crystal; space group; system; theory; remark; result
UPdSn; P6/mmm; -; r2SCAN; -; E_f -0.3 eV atom⁻¹
RuNiAl; P3m1; on the lattice of CoNiAl; MS-B86bl; -; average DOS within approximately ±0.2 eV of the Fermi level 1.006 states/eV per atom
SbSe2; P63/mmc; -; LDA; doubtful: it includes the strain energy of another functional's geometry; E_f 0.0 eV atom⁻¹
Ce2HfO6; P-3m1; uniaxial strain ∥ [0001]: -3%, transverse dimensions constant; B3LYP; -; calculated smallest direct gap 3.592 eV